Calculated properties

LiCu₃Si₂ (space group P3̄m1) was studied in PET-MAD-S 1.6 (machine-learned potential) (remark: without LO-TO splitting), where its highest zone-center phonon frequency equals 402 cm⁻¹. Within GFN1-xTB (tight binding), Al₃P₂As (space group P3m1) (uniaxially strained by -0.5% along [0001]) is found to have a volume of 21 Å³ per atom. δ′-NbN (space group P63/mmc) was studied in PBE, where its lattice constant a equals 2.982 Å, its lattice constant c equals 5.563 Å, its density equals 8.286 g/cm³ and its mean distance to the nearest neighbour equals 2.213 Å. Measurements on it find a = 2.968, c = 5.535 Å (δ (NbN II), hexagonal, X-ray powder diffraction). Measurements on NbN (fcc, Fm-3m) find a density of 8.47 g/cm³. Within PET-OMAD-S (machine-learned potential), MgVOs₂C₄ (space group P4mm) (remark: without LO-TO splitting) is found to have a highest zone-center phonon frequency of 1247 cm⁻¹. NbV3Si4 (space group Pmmm) was studied in PET-OMat-S (machine-learned potential), where its formation energy equals -0.3 eV per atom. Within PBEsol, HfO2 (space group Pca21) (+1.5% biaxial strain in the (001) plane) is found to have a longest distance from Hf to its first shell of neighbours of 2.260 Å and a strain normal to the (001) plane of -0.918 %. Sr3ZrTi2O9 (space group Cmmm) (-0.75% biaxial strain in the (001) plane) was studied in MACE-MPA-0+D3(BJ) (machine-learned potential), where its energy relative to the unstrained cell equals 1.715 meV/atom and its mean in-plane stress, positive in tension equals -2.899 GPa. Within r2SCAN, ZnScAlO4 (space group Imma) is found to have a mean electron effective mass of 0.39 electron masses. Within r2SCAN, ordered Ta₀.₅Nb₀.₅P (space group P6̄m2) is found to have a volume of 16 Å³ per atom. ordered Ge₀.₅Si₂.₅N₄ (space group Pm) (-2.4% biaxial strain parallel to (010), zero out-of-plane strain) was studied in LDA, where its mean in-plane stress, positive in tension equals -15.34 GPa. InGa3O6 (space group Cm) (on the lattice of InAl3O6) was studied in PBEsol, where its mean distance to the nearest neighbour equals 1.893 Å and its mean distance from the Ga site to its first shell of neighbours equals 1.958 Å. CrZrCN (space group R3m) (-1.5% biaxial strain parallel to (0001), zero out-of-plane strain) was studied in PBE (remark: not the ground state), where its density of states within about 0.2 eV of the Fermi level equals 0.580 states/eV per atom, its mean Fermi velocity equals 3.005 10⁵ m/s, its spin polarisation near the Fermi level equals 51.84 % and its largest spin moment on one atom equals 2.013 μB. Within r²SCAN+rVV10, SnPTe₃ (space group C2/m) (remark: doubtful) is found to have a density of states within about 0.2 eV of the Fermi level of 0.123 states/eV per atom. Mg₄GeSiO₈ (space group F4̄3m) was studied in MACE-MPA-0 (machine-learned potential) (remark: without LO-TO splitting), where its highest zone-center phonon frequency equals 745 cm⁻¹. NaGa₂ (space group I4/mmm) was studied in r2SCAN, where its formation energy equals -0.1 eV per atom. MnCu7Bi4 (space group Amm2) was studied in PBE, where its density of states within about 0.4 eV of the Fermi level equals 0.423 states/eV per atom, its spin polarisation near the Fermi level equals -15.26 % and its largest spin moment on one atom equals 3.404 μB. Within PBEsol, Au3Ag2Sn (space group C2/m) is found to have a density of states within about 0.2 eV of the Fermi level of 0.234 states/eV per atom. Within PBE, MoCr₂Si₆ (space group C222) is found to have a lattice constant a of 4.505 Å, a lattice constant b of 7.755 Å, a lattice constant c of 6.440 Å, a density of 5.439 g/cm³, a mean distance to the nearest neighbour of 2.481 Å and a shortest distance from Mo to its first shell of neighbours of 2.554 Å. Sc₃AlGaN₅ (space group Imm2) was studied in PBE, where its longest distance from Ga to its first shell of neighbours equals 2.233 Å. Within PBE+D3(BJ), wurtzite magnesium selenide is found to have a shear modulus (Hill average) of 14.03 GPa, a Young's modulus (Hill average) of 38.45 GPa, an elastic constant C11 of 69.60 GPa, an elastic constant C12 of 43.68 GPa and an elastic constant C13 of 37.32 GPa. Within r²SCAN0, Na₂H₄NiSe₂O₁₀ (space group P1̄) ((100)-plane biaxial strain: -2%) is found to have a computed band gap of 6.1 eV. Within PBE, MgCd₃Zn₂S₆ (space group P3m1) ((0001)-plane biaxial strain: -1%) is found to have a strain normal to the (0001) plane of 0.723 %. Within PET-OMat-S (machine-learned potential), ordered InP₀.₂₅As₀.₇₅ (space group I4̄2m) is found to have a shear modulus (Hill average) of 27.56 GPa, a Young's modulus (Hill average) of 69.91 GPa, an elastic constant C11 of 74.60 GPa, an elastic constant C12 of 38.12 GPa, an elastic constant C13 of 38.14 GPa and an elastic constant C33 of 74.56 GPa. Within PET-OMat-S (machine-learned potential), TiS (space group P63/mmc) is found to have an energy relative to the R-3m structure of -112.3 meV/atom.